harmonic transition-state theory on r2SCAN+rVV10//rev-vdW-DF2 run on the reaction Rh(acac)(cod)* → Rh(CH3C(O)CHC(CH2)O)(cod)* + H* on Rh(111) precovered with 23.5 B per nm², 1.57 nm² cell, acac: acetylacetonate, cod: 1,5-cyclooctadiene (remark: the same calculation in rev-vdW-DF2 missed its lab check on clean surfaces' barriers; the surface itself rearranges; an adsorbed state may be short-lived; the layer has a lower arrangement that the search missed; the search may have missed a lower arrangement of the layer; the slab's lower magnetic state isn't used; may be too fast, as any rise to the separated fragments isn't counted) finished: log10 of the forward rate constant in s⁻¹ (200 °C) = -0.1, log10 of the forward rate constant in s⁻¹ (300 °C) = 2.1, log10 of the forward rate constant in s⁻¹ (400 °C) = 3.6
r2SCAN run on zinc-blende InP (space group F-43m), Ru on In's site, net spin 0 μB at charge +1 and 1 μB at charge 0 (remark: such values missed their lab check) finished: emission width at 0 K (electron capture at charge +1) = 0.13 eV, emission width at 0 K (hole capture at charge 0) = 0.13 eV
PBE0-D3(BJ)/SMD//B3LYP-D4 with no outer waters run on aqueous conversion of [In(C3H4N2)2(OH)(H2O)3]²⁺ (octahedral, singlet, ligand bound by 2 ring N, protonated at ring N ×2) to [In(C3H4N2)2(OH)(H2O)4]²⁺ (pentagonal bipyramidal, singlet, ligand bound by 2 ring N, protonated at ring N ×2), balanced by liquid water; ligand, in any protonation state: imidazole (remark: not checked against measurements) finished: standard Gibbs energy change at 25 °C = 29.0 kJ/mol
HSE06 run on rutile tin(IV) oxide, defect pair of substitutional gallium on the tin site and substitutional gallium on the tin site, charge -1, spin 1/2, about Cs symmetry, nucleus: Sn with 6 O at 2.05 to 2.09 Å, 3.76 Å from the atom with the most spin (remark: the isotropic part lacks core polarization) finished: principal ¹¹⁹Sn hyperfine value (smallest in size) = 9.27 MHz, principal ¹¹⁹Sn hyperfine value (middle in size) = 10.4 MHz, principal ¹¹⁹Sn hyperfine value (largest in size) = 10.7 MHz
r2SCAN run on W (space group Pm-3n), dissolved Ga (remark: this method missed its lab check on differences between solutes) finished: equilibrium activation energy of diffusion by vacancies, from its most stable site = 6.53 eV
r2SCAN run on Ir (space group Fm-3m), Cl-O pair (Cl off-centre on a vacant Ir site and O off-centre on a vacant Ir site), 108-site supercell (remark: the two sharing one site, which wasn't tried, may be lower) finished: Cl-O distance (in the most stable configuration found) = 2.69 Å
LC-ωPBE-D3(BJ)/SMD//B3LYP-D4 run on the aqueous cleavage of the Si-N bond of Si(NH2)3-NHSi(CH3)3 (a cluster model of SiCN) by water (helped by H3PO4), 3 further explicit waters, etchant at 1 mol/L, associative path (remark: this method missed its lab check; probably overstates the barrier, as another protonated group would leave first; another of the molecules may react from a side branch more easily; rough, as its top isn't a saddle; ωB97M-V's Si-N barriers are far below those from measured etch rates) finished: Gibbs energy barrier at 25 °C (largest rise from the reactants or any minimum reached first, even off the path) = 51.2 kJ/mol, log10 of the Eyring rate per bond in s⁻¹ (25 °C, 1 mol/L of etchant) = 3.8
HSE06 run on BN (space group F-43m), B on N's site, charge +1, spin 1/2, about Cs symmetry, nucleus: B with 4 N at 1.55 to 1.59 Å, 3.85 Å from the atom with the most spin (remark: the ground state is unsure; in a test radical the isotropic part was over 25% off the all-electron value) finished: principal ¹¹B hyperfine value (smallest in size) = 5.79 MHz, principal ¹¹B hyperfine value (middle in size) = 6.10 MHz, principal ¹¹B hyperfine value (largest in size) = 12.2 MHz, core-polarization part of the isotropic ¹¹B hyperfine coupling = -1.65 MHz
binary-encounter-Bethe (BEB) theory on Hartree-Fock orbitals with an ωB97M-V threshold run on gaseous Si(OMe)3(Me-amd), name: (N,N'-dimethylacetamidinato)trimethoxysilane (remark: not checked against measurements) finished: electron energy at the peak of the ionization cross section = 82 eV
rev-vdW-DF2 run on SiHF adsorbed on Co/Si-terminated CoSi2(110) finished: net Bader charge on the adsorbate = 0.12 e, work function change on adsorption (one adsorbate per 1.21 nm²) = 0.16 eV, highest harmonic wavenumber of the adsorbate = 2145 cm-1
HSE06 on r2SCAN geometries run on amorphous InGaO_x (In/Ga = 1/5), O atom (bonded to 3 Ga; 3.08 Å from the defect) at an O vacancy (charge +2; the missing O was bonded to 4 Ga; nearest metals Ga at 2.2 Å, Ga at 2.3 Å, Ga at 3.1 Å, Ga at 3.1 Å and Ga at 3.1 Å) (remark: such values missed their lab check; a learned potential made the glass; includes a lasting rearrangement of the glass) finished: quadrupole coupling C_Q of ¹⁷O = 5.67 MHz
HSE06 ΔSCF on r2SCAN+rVV10 geometries run on OH-terminated α-cristobalite SiO₂(101) bearing 4.9 single Si–OH groups per square nanometer, O atom (in C10H10O3Y; bonded to O and C; one of 2 alike) of the adsorbed product of the step O-Y(C5H5)2* + O3 → O-Y(C5H5)(C5H5O3)* (earlier: YCp3 binds at O-H and loses Cp as CpH), 0.61 nm⁻² coverage (remark: its lab check passed, but had no case like this; the product may have lower forms; less sure, as electrons probably drifted into a level that the hole pulls down) finished: core-level O 1s binding energy (from the vacuum level of the adsorbate-free surface, calibrated to one measured line) = 538.94 eV, core-level O 1s binding-energy shift (relative to the substrate's own line) = 0.99 eV
r2SCAN run on polar orthorhombic (Pca21) HfO₂ with Y on 12.5% of the cation sites and Mo on 6.25% of the cation sites, 0 GPa, one Hf₂₆Y₄Mo₂O₆₄ quasirandom supercell, lowest of the unconstrained ferroelectric switching paths found, 32 formula units (remark: not checked against measurements; the saddle is unconfirmed; its saddle is one of uniform reversal) finished: switching barrier = 24.6 meV per formula unit
PW6B95-D3(BJ)//ωB97X-D3(BJ) run on the product complex of the gas-phase ligand exchange RhCl(PF3)2 + SiH(CH3)3 → RhH(PF3)2 + SiCl(CH3)3, singlet (remark: not checked against measurements) finished: enthalpy at 298 K relative to the separated reactants = -103.8 kJ/mol
harmonic transition-state theory on rev-vdW-DF2 run on elementary step MoCl₅* → MoCl₄* + Cl* on H-covered Mo(321) with 10.8 preadsorbed H atoms per nm², cell cross-section 1.11 nm^2 (remark: this method missed its lab check on clean surfaces' barriers; the saddle has no imaginary mode on a rigid slab; the layer rearranges into a higher form than its reference, and a lower one may exist; any barrier to entering the layer is left out; may be too fast, as any rise to the separated fragments isn't counted; further bonds break past the saddle) finished: log10 of the reaction probability per collision from the gas (300 °C, if the layer doesn't block it) = 0.0
r2SCAN-D4/SMD//B3LYP-D4 run on the aqueous cleavage of the Si-C bond of SiF3-C2H5 (a cluster model of a low-k film, as made or after a plasma) by HF2⁻, 3 further explicit waters, etchant at 1 mol/L, associative path (remark: this method missed its lab check) finished: Gibbs energy of the reactant complex relative to the separated reactants (25 °C) = 23.2 kJ/mol, Gibbs energy of the first transition state relative to the separated reactants (Si-F forms, 25 °C) = 31.1 kJ/mol, Gibbs energy of the first intermediate relative to the separated reactants (adduct, 25 °C) = 2.8 kJ/mol, Gibbs energy of the second transition state relative to the separated reactants (Si-F forms and H transfer, 25 °C) = 30.8 kJ/mol, Gibbs energy of the second intermediate relative to the separated reactants (adduct, 25 °C) = 29.6 kJ/mol, Gibbs energy of the third transition state relative to the separated reactants (Si-C breaks and H transfer, 25 °C) = 95.5 kJ/mol
r2SCAN ΔSCF on r2SCAN+rVV10 geometries run on bare Co(0001), surface Co atom (bonded to 9 Co, and to Cl of the adsorbate; 0.2 Å above the adsorbate-free surface's top heavy atom; one of 3 alike) beside intact adsorbed AlCl3, coverage 1.19 per nm² (remark: its lab check passed, but had no case like this; its calibration, in a metal, may not carry over; at best metastable, as a reacted form is lower; about the mean of a spin-split line) finished: core-level Co 2p3/2 binding energy (from the Fermi level, calibrated to one measured line) = 778.25 eV
harmonic transition-state theory on rev-vdW-DF2 run on *CH₃N → *CH₂N + *H on Ni₂Al₃(101̄1) (Al-terminated) (remark: this method missed its lab check on barriers) finished: log10 of the forward rate constant in s⁻¹ (200 °C) = 5.5, log10 of the forward rate constant in s⁻¹ (300 °C) = 6.8, log10 of the forward rate constant in s⁻¹ (400 °C) = 7.7, log10 of the backward rate constant in s⁻¹ (300 °C, per site at unit coverages) = 6.1
optB88-vdW//rev-vdW-DF2 run on SiH₃Cl* on Si-terminated C54-TiSi₂(111) with 10.3 preadsorbed CH₃* per nm², cell cross-section 1.36 nm^2 (remark: the same calculation in rev-vdW-DF2 missed its lab check on clean surfaces; the surface itself rearranges; the layer rearranges into a lower form than its reference; the layer has a lower arrangement that the search missed; may include a further rebuilding of the surface) finished: adsorption energy (negative if bound) = -0.39 eV
PBE0-D3(BJ) on r2SCAN+rVV10 geometries run on amorphous SiOCN with 11 at.% H (Si₄₀O₄₀N₁₈C₁₀H₁₄ model), reaction Si-O + HBr → Si-Br + H-O of one molecule with one Si-O bond, single 1.63 Å bond picked for low TS energy, attacked Si 4-fold coordinated by O, leaving O 2-fold coordinated by Si, bond angle at that O 144° (remark: the glass is a bond-switching model) finished: computed gap of the cell at Γ (before the molecule comes) = 6.46 eV, computed gap of the cell at Γ (with the molecule beside it, before it reacts) = 6.47 eV, computed gap of the cell at Γ (at the transition state) = 5.84 eV, computed gap of the cell at Γ (in the product) = 6.44 eV
RPBE ΔSCF on r2SCAN+rVV10 geometries run on clean TiN(100) surface, F atom (in F4W; bonded to W, and to Ti of the surface; one of 4 alike) of the adsorbed product of the step WF5* → WF4* + F* (earlier: WF6 dissociates at its bond to F), 0.86 nm⁻² coverage (remark: not checked against measurements; the product may have lower forms) finished: core-level F 1s binding-energy shift (relative to F bonded to W in gaseous WF6, after adding the adsorbate-free surface's work function) = -5.43 eV
PBE0-D3(BJ)//ωB97X-D3(BJ) run on entrance-channel complex of the gas-phase PtHCl(CO)₂ + BH₃ → PtH₂(CO)₂ + BH₂Cl exchange reaction, total electron spin 0 (remark: not checked against measurements) finished: enthalpy at 298 K relative to the separated reactants = -53.8 kJ/mol
r2SCAN-D4/SMD//B3LYP-D4 run on Si nitride Si-N scission by H₃PO₄ (Si(OH)₃-NH₂ cluster, aqueous phase), no added explicit water, 1 mol L⁻¹ etchant, associative reaction path (remark: this method missed its lab check) finished: Gibbs energy of the reactant complex relative to the separated reactants (25 °C) = -25.9 kJ/mol, Gibbs energy of the first transition state relative to the separated reactants (Si-O forms, 25 °C) = -16.8 kJ/mol, Gibbs energy of the intermediate relative to the separated reactants (adduct, 25 °C) = -46.5 kJ/mol, Gibbs energy of the second transition state relative to the separated reactants (Si-N breaks, 25 °C) = -22.9 kJ/mol, Gibbs energy of the product complex relative to the separated reactants (25 °C) = -90.0 kJ/mol
ωB97M-V/SMD//B3LYP-D4 with 12 explicit outer waters and a learned potential's vibrations run on the aqueous conversion of [Hf(HPO4)2(OH)(H2O)2]⁻ (pentagonal bipyramidal, singlet, ligand bound by 4 phosphoryl O, protonated at phosphoryl O ×2) to [Hf(HPO4)(H2PO4)(OH)2(H2O)3]⁻ (pentagonal bipyramidal, singlet, ligand bound by 2 phosphoryl O, protonated at phosphoryl O ×3), balanced by liquid water; ligand, in any protonation state: phosphate (remark: not checked against measurements; unsure by about 10 kJ/mol) finished: standard Gibbs energy change at 25 °C = 12.0 kJ/mol